Computed values

Calculations on SiHI₂ adsorbed on Ni-terminated δ-Ni₂Si(100) (axes b < a < c) precovered with 5.7 I per nm² (lateral cell area: 1.05 nm²) with rev-vdW-DF2 yield a smallest bond length between I of the adsorbate and Ni of the surface of 2.57 Å, a smallest bond length between Si of the adsorbate and Ni of the surface of 2.27 Å, a longest I–Si bond in the adsorbed species of 2.68 Å and a d_Si–H of the adsorbed species of 1.49 Å.